Simulation summary

r²SCAN gives FeCoSi$_{2}$ (P2$_{1}$, #4) a crystallographic density D$_{x}$ of 6.63 g/cm³, a decomposition energy (negative if stable) of -12 meV atom⁻¹, an E$_{coh}$ per atom of 5.08 eV/atom and a total density of states (TDOS) at E$_{F}$ of 0.14 per eV per atom.